Computed values

With PBE0, we obtain for trigonal SnSi3 in P3m1 (-1.6% uniaxial strain parallel to [11-20]) (remark: doubtful: it includes the strain energy of another functional's geometry) a total energy per atom referenced to zero strain of 6.103 meV per atom.

With rigid-ion Morse (force field), we obtain for Zn2SnSiO6 in R3 a V/N of 10.1 Å³ per atom.

With PBEsol, we obtain for Hg4S2SeTe in P3m1 (-3% biaxial strain in the (11-20) plane) a theoretical E_g of 0.00 eV.

With PET-OMat-S (machine-learned potential), we obtain for ZrNb5CN5 in P3m1 (+3% uniaxial strain along [11-20]) a V/N of 11.4 Å³ per atom.

With rev-vdW-DF2, we obtain for rhombohedral FeB2N3 in R32 ((0001) biaxial strain, ε = -2.4%) a V/N of 8.7 Å³ per atom.

With PET-OMat-S (machine-learned potential), we obtain for Pt2Ni3Ge2Si3 in P3m1 a bulk modulus B_0 of 113 GPa.

Calculations on a nanosheet of Ta2NaS4 with PBEsol yield a near-Fermi-level density of states (DOS, window half-width ≈ 0.2 eV) of 0.350 states/eV per atom.

With PET-OMAD-S (machine-learned potential), we obtain for cubic BiSb in Fm-3m a V/N of 31.2 Å³ per atom.

Calculations on trigonal Li2F in P-3m1 with SevenNet-0 (machine-learned potential) yield a V/N of 12.9 Å³ per atom.

Calculations on monoclinic Al2In2YN5 in Cm (-2% uniaxial strain parallel to [010]) with RPBE yield a theoretical E_g of 1.25 eV.

With PET-OMat-S (machine-learned potential), we obtain for InGa3As2Sb2 in Amm2 an elastic-constant Debye temperature T_D of 250.2 K.

Calculations on monoclinic LiGeTaO5 in C2/c (+2.4% uniaxial strain parallel to [010]) with PBEsol yield a first-shell O bond distance (max.) of 2.009 Å and an average transverse strain of -0.438 %.

Calculations on orthorhombic PbRb2O3 in Cmc2_1 (-3% biaxial strain in (001), no Poisson relaxation) with HSE06@PBE yield a theoretical min. direct gap of 2.838 eV.

With PET-OMat-S (machine-learned potential), we obtain for hcp Re in P6_3/mmc (+1.6% uniaxial strain parallel to [1-100]) a total energy per atom referenced to zero strain of 4.417 meV per atom and a uniaxial tensile stress (negative in compression) of 6.093 GPa.

Calculations on tetragonal Al2Mo in I4_1/amd with PBEsol (remark: doubtful: it includes the strain energy of another functional's geometry) yield an E_form of -0.13 eV/atom.

Calculations on InSb (-1.2% uniaxial strain parallel to [111]) with r2SCAN yield a total energy per atom referenced to zero strain of 1.070 meV per atom and a uniaxial tensile stress (negative in compression) of -0.832 GPa.

Calculations on GaAl3O6 in R3 with PBEsol yield a V/N of 8.8 Å³ per atom.

Calculations on trigonal NbTaHfC3 in P-3m1 (P-3m1 configuration, 0% heteroatomic pairs) with optB88-vdW (remark: doubtful: it includes the strain energy of another functional's geometry) yield a total energy with respect to the P3m1-ordered phase of 11.01 meV per atom.

Calculations on a nanosheet of SnSSe with HSE06 (remark: doubtful) yield an EA of 4.80 eV.

With PBE, we obtain for trigonal Ag2BaO2 in P-3m1 a Voigt–Reuss–Hill shear modulus of 18.36 GPa, an isotropic Young's modulus in the Voigt–Reuss–Hill (VRH) scheme of 50.52 GPa, a stiffness matrix element C11 of 92.73 GPa, a stiffness matrix element C12 of 42.52 GPa, a stiffness matrix element C13 of 61.82 GPa and a stiffness matrix element C33 of 101.4 GPa.

With PBEsol, we obtain for rhombohedral Ru4Ge3Sn in R3 ((0001) biaxial strain, ε = +2.4%) a total energy per atom referenced to zero strain of 17.14 meV per atom and an avg. in-plane stress (+ = tension) of 7.785 GPa.

With PBEsol, we obtain for tetragonal Al2CuNi in P4/mmm (+3.6% biaxial strain in (001), no Poisson relaxation) (remark: without LO-TO splitting) a highest phonon wavenumber at q = 0 (without LO–TO splitting) of 338 cm-1.

Calculations on orthorhombic NbTaP2 in Imm2 (+1.5% uniaxial strain parallel to [010]) with MACE-MPA-0+D3(BJ) (machine-learned potential) yield a total energy per atom referenced to zero strain of 3.453 meV per atom and a uniaxial tensile stress (negative in compression) of 4.866 GPa.

With PET-MAD-S 1.6 (machine-learned potential), we obtain for Ru4Pb3Si in R3 a stiffness matrix element C44 of 32.66 GPa.